Simulation summary

At the DFT-r2SCAN level, the point defect Cr_Al in wurtzite aluminum nitride (P63mc, hexagonal) (net spin moment: 3 μB for charge 0, 4 μB for charge -1) (remark: such barriers missed their lab check, and real ones can be far lower) shows a classical electron capture barrier at charge 0 from the configuration coordinate diagram of 0.29 eV, a Marcus barrier for conduction-band electron capture by the 0 charge state of 0.26 eV and a Marcus barrier height for hole trapping at the defect with charge -1 of 2.20 eV.
At the DD-r2SCAN level, the (N_O + V_O) complex in monoclinic gallium oxide (4-fold Ga-coordinated O site (mean distance 2.01 Å) and 4-fold Ga-coordinated O site (mean distance 2.01 Å), total magnetic moment 1 μB for q = +2 and 0 μB for q = +1, metastable configuration for q = +2) (remark: the host also self-traps holes; from an extrapolated curve; such barriers missed their lab check, and real ones can be far lower) shows a classical activation energy for hole capture at charge +1, from the CC diagram of 0.03 eV.
At the DFT-HSE06 level, the (O_N + O_i) complex in β-silicon nitride (P63/m, hexagonal) (at the N site with 3 Si neighbors (average distance 1.74 Å), spin moment 1 μB in the -2 charge state and 0 μB in the -3 charge state) (remark: one charge is never the lowest (negative U); one vibration describes it poorly; such barriers missed their lab check, and real ones can be far lower) shows a classical electron capture barrier at charge -2 from the configuration coordinate diagram of 0.26 eV, a Marcus barrier for conduction-band electron capture by the -2 charge state of 0.06 eV and a Marcus barrier height for hole trapping at the defect with charge -3 of 1.16 eV.
At the DFT-r2SCAN level, the point defect Si_Y in bixbyite yttrium oxide (Y site, CN = 6 (O), d_avg = 2.28 Å, M = 1 μB (q = 0), 0 μB (q = -1), metastable at q = 0) (remark: it has rearranged away from the named sites; one charge is never the lowest (negative U); the host also self-traps holes; from an extrapolated curve; such barriers missed their lab check, and real ones can be far lower) shows a classical activation energy for hole capture at charge -1, from the CC diagram of 0.62 eV.